Calculated properties

* monoclinic Ge5 S7 [C2/m]: DFT-PBEsol theoretical band gap Eg 0.00 eV
* tetragonal indium monobismuthide [P4/mmm], pressure: 2 GPa: TASK electronic density of states near the Fermi level (within about 0.2 eV) 0.486 states/eV per atom
* trigonal Cu2 Ni7 [P-31m], pressure: 8 GPa: DFT-PBEsol volumetric strain -3.371 %
* Ni7Co [R-3m]: MEAM (force field) V/N 11.0 Å^3/atom
* Cu4ZrSnS6 [Cm]: DFT (LDA) (remark: doubtful: it includes the strain energy of another functional's geometry) formation energy per atom -0.64 eV per atom
* tetragonal ordered Y3Ru2Zn0.5Cd0.5 [P4/mmm], under uniaxial strain of -0.75% in the [001] direction: optPBE-vdW electronic density of states near the Fermi level (within about 0.4 eV) 0.641 states/eV per atom
* rhombohedral Co3 Mn1 Y2 [R-3m]: DFT (LDA) V/N 14.2 Å^3/atom
* tetragonal Ba2 Co1 N1 Na1 [P4/mmm]: DFT-r2SCAN elastic constant C33 194.5 GPa, elastic constant C44 16.77 GPa, ν_VRH 0.273, speed of sound (longitudinal, polycrystalline) 3.922 km s⁻¹, polycrystalline transverse sound velocity 2.193 km s⁻¹, ΘD (elastic) 247.9 K
* cubic Co1 Hf1 Mn1 Rh1 [F-43m]: DFT (LDA) electronic density of states near the Fermi level (within about 0.2 eV) 0.572 states/eV per atom, mean Fermi speed 3.009 10⁵ m/s, spin polarization near the Fermi level -5.50 %, largest local magnetic moment (spin contribution) 3.518 Bohr magnetons
* tetragonal Al5 Co4 Mo1 [P4/mmm], biaxially strained by +1.2% in the (001) plane: DFT-PBEsol theoretical band gap Eg 0.00 eV
* hexagonal ordered Ta0.5Nb0.5Pd3 [P-6m2], biaxially strained by -1% in the (11-20) plane: DFT-PBEsol electronic density of states near the Fermi level (within about 0.2 eV) 0.535 states/eV per atom, strain energy 3.923 meV/atom, average in-plane normal stress (+ tensile, − compressive) -4.204 GPa
* monoclinic In1 S2 Sb3 Se2 Te2 [Cm], lattice fixed to that of BiSb3S2Se2Te2: r²SCAN+D3(BJ) theoretical band gap Eg 0.27 eV
* hexagonal ordered Mg0.5Cd0.5Se [P-6m2]: PET-OMAD-S (machine-learned potential) V/N 25.8 Å^3/atom
* monoclinic C7H4BrNSe [P2_1]: HSE06+D3 theoretical band gap Eg 3.15 eV
* triclinic La4 Ni3 O10 Zn1 [P-1]: DFT-HSE06 formation energy per atom -2.49 eV per atom
* tetragonal Au1 Cu1 Sn1 [I4/mmm], biaxially strained by +3% in the (001) plane: r²SCAN+SOC (remark: doubtful) strain energy 9.774 meV/atom